Calculated properties

RhGeTe₄ (#12); r²SCAN+rVV10; E_f -0.24 eV per atom